the TiN/o-ZrO2/TiN stack in short circuit ((001)-oriented Pca2_1 film, Ti-terminated (111) electrodes) (8 cation planes thick, rock-salt TiN strained to fit the film, abrupt single-domain model, polarization counted from cubic fluorite, with 1/2 O added for each outermost cation at its top interface, polarized away from the top interface) was studied in PBEsol on r²SCAN+rVV10 geometries (remark: not checked against measurements; a band edge is near the Fermi level in r2SCAN+rVV10, so carriers may spill into the film; electrons in the film probably pin an interface's barrier; a band edge is near the Fermi level in r2SCAN+rVV10, so carriers may spill into the film in the reference capacitor; electrons in the film probably pin an interface's barrier in the reference capacitor), where its top-interface CBO shift from the stoichiometric-interface value equals -0.22 eV.

Within PBEsol on r²SCAN+rVV10 geometries, the Ir(111)/Pca2_1-Hf0.5Zr0.5O2(111)/Ir(111) junction in short circuit (6 cation planes thick, ordered alloy, fcc Ir strained to fit the film, abrupt single-domain model, polarization counted from cubic fluorite, with 1/2 O added and 1/2 H added for each outermost cation at its top interface, polarized away from the top interface) (remark: not checked against measurements) is found to have a top-interface CBO shift from the stoichiometric-interface value of 0.40 eV.

an orthorhombic (Pca2_1) ZrO2(001) ferroelectric capacitor with W(110) electrodes at zero bias (8 cation planes thick, bcc W strained to fit the film, abrupt single-domain model, polarization counted from cubic fluorite, with 1 O removed for each outermost cation at its top interface, polarized away from the top interface) was studied in PBEsol on r²SCAN+rVV10 geometries (remark: not checked against measurements), where its top-interface CBO shift from the stoichiometric-interface value equals -0.27 eV.

an orthorhombic (Pca2_1) Hf0.5Zr0.5O2(001) ferroelectric capacitor with Mo(110) electrodes at zero bias (8 cation planes thick, ordered alloy, bcc Mo strained to fit the film, abrupt single-domain model, polarization counted from cubic fluorite, with Zr in place of all the outermost cations at its top interface, polarized toward the top interface) was studied in RPBE on r²SCAN+rVV10 geometries (remark: not checked against measurements), where its top-interface CBO shift from the stoichiometric-interface value equals 0.66 eV.